Zr3SeTe5 (space group P3m1) was studied in HSE12s, where its electronic density of states near the Fermi level (within about 0.2 eV) equals 0.173 states/eV per atom.
Within DFT-PBEsol, Cu6Si (space group R-3m) is found to have an electronic density of states near the Fermi level (within about 0.2 eV) of 0.287 states/eV per atom, an elastic stiffness coefficient c11 of 279.8 GPa, an elastic stiffness coefficient c12 of 131.6 GPa, an elastic stiffness coefficient c13 of 92.45 GPa, an elastic stiffness coefficient c33 of 314.3 GPa and an elastic stiffness coefficient c44 of 29.45 GPa.
Within MS-B86bl, Zr2Al3 (space group Fdd2) is found to have an electronic density of states near the Fermi level (within about 0.2 eV) of 0.539 states/eV per atom.
Within TASK, 1T-TiTe2 (space group P-3m1) is found to have an electronic density of states near the Fermi level (within about 0.2 eV) of 0.361 states/eV per atom and an average vF of 3.935 10⁵ m/s.
Within DFT (LDA), Ba2Mn2Rh2As3P (space group C2) (at a pressure of 4.5 GPa) is found to have an electronic density of states near the Fermi level (within about 0.2 eV) of 0.548 states/eV per atom.
Ta3Cu5 (space group P4/mmm) (+2.4% biaxial strain in the (001) plane, other dimensions held) was studied in optB88-vdW, where its electronic density of states near the Fermi level (within about 0.2 eV) equals 0.903 states/eV per atom.
RuVCoGa (space group F-43m) was studied in DFT-PBEsol, where its electronic density of states near the Fermi level (within about 0.2 eV) equals 0.900 states/eV per atom, its average vF equals 1.818 10⁵ m/s, its spin polarization ratio near the Fermi energy equals 79.47 % and its maximum local spin moment equals 0.668 Bohr magnetons.
ScFe2Ga4 (space group I4/mmm) was studied in DFT (r2SCAN), where its electronic density of states near the Fermi level (within about 0.2 eV) equals 0.395 states/eV per atom, its spin polarization ratio near the Fermi energy equals -26.92 % and its maximum local spin moment equals 2.398 Bohr magnetons.
Within DFT (LDA), Ir2AgZn5 (space group I4/mmm) (+1% [100] uniaxial strain) is found to have an electronic density of states near the Fermi level (within about 0.2 eV) of 0.416 states/eV per atom.
Within DFT (r2SCAN), Pd2In3 (space group P-3m1) (-3% (10-10) biaxial strain) is found to have an electronic density of states near the Fermi level (within about 0.2 eV) of 0.269 states/eV per atom and an average in-plane stress (tensile positive) of -5.723 GPa.
Within DFT-PBEsol, Ti4Mn3Fe (space group P4/mmm) is found to have an electronic density of states near the Fermi level (within about 0.2 eV) of 0.903 states/eV per atom.
Nb2PtCo3 (space group R-3m) was studied in hybrid DFT (HSE06), where its electronic density of states near the Fermi level (within about 0.2 eV) equals 0.488 states/eV per atom.
Within r2SCAN-L, NbRu2Mg (space group Fm-3m) is found to have an electronic density of states near the Fermi level (within about 0.2 eV) of 0.757 states/eV per atom and an average vF of 3.972 10⁵ m/s.
BaLaFeTaO6 (space group I-4) (-2.4% [100] uniaxial strain) was studied in DFT (r2SCAN) (remark: doubtful: the cells may be in different spin or electronic states, so their differences needn't come from the stated change), where its electronic density of states near the Fermi level (within about 0.2 eV) equals 0.137 states/eV per atom and its maximum local spin moment equals 3.499 Bohr magnetons.
Within DFT (LDA), CoCu2 (space group P-3m1) (+3% (0001) biaxial strain) is found to have an electronic density of states near the Fermi level (within about 0.2 eV) of 0.867 states/eV per atom, an average vF of 3.582 10⁵ m/s, a spin polarization ratio near the Fermi energy of -58.18 %, a maximum local spin moment of 1.481 Bohr magnetons, a MAE (positive for easy axis) of 0.020 meV/atom and a magneto-crystalline anisotropy energy (MAE) per volume (positive values favour an easy axis) of 0.274 MJ/m³.
Within HSEsol, α-molybdenum monoboride (+2% [001] uniaxial strain) is found to have an electronic density of states near the Fermi level (within about 0.2 eV) of 0.261 states/eV per atom, an E(ε) − E(0) of 6.444 meV/atom and a σ_uniaxial (tensile > 0) of 10.24 GPa.
TiAu6Zn (space group P4/mmm) was studied in vdW-DF-C09, where its electronic density of states near the Fermi level (within about 0.2 eV) equals 0.842 states/eV per atom and its maximum local spin moment equals 0.000 Bohr magnetons.
HfCoCu4 (space group F-43m) was studied in DFT-PBEsol, where its electronic density of states near the Fermi level (within about 0.2 eV) equals 0.860 states/eV per atom, its spin polarization ratio near the Fermi energy equals -31.33 % and its maximum local spin moment equals 0.696 Bohr magnetons.
Within MS2, PtPd2NiGe4 (space group Pm) (+4.5% uniaxial strain along [001], other dimensions held) is found to have an electronic density of states near the Fermi level (within about 0.2 eV) of 0.340 states/eV per atom.
Within r2SCAN+SOC, Ba2PtCu (space group R3m) is found to have an electronic density of states near the Fermi level (within about 0.2 eV) of 0.844 states/eV per atom and an average vF of 3.265 10⁵ m/s.
Ti3Pd5 (space group P4/mmm) was studied in optB88-vdW, where its electronic density of states near the Fermi level (within about 0.2 eV) equals 0.700 states/eV per atom.
Within hybrid DFT (HSE06), TiOsFeAl (space group F-43m) (+1.2% (001) biaxial strain) is found to have an electronic density of states near the Fermi level (within about 0.2 eV) of 0.351 states/eV per atom, a spin polarization ratio near the Fermi energy of 6.70 % and a maximum local spin moment of 3.093 Bohr magnetons.
TiSnTaS6 (space group P3m1) (+0.5% uniaxial strain along [11-20]) was studied in rVV10, where its electronic density of states near the Fermi level (within about 0.2 eV) equals 0.343 states/eV per atom, its E(ε) − E(0) equals 0.212 meV/atom and its σ_uniaxial (tensile > 0) equals 0.617 GPa.
Within r2SCAN+D3(BJ), BaCu2Sb2 (space group P4/nmm) is found to have an electronic density of states near the Fermi level (within about 0.2 eV) of 0.342 states/eV per atom.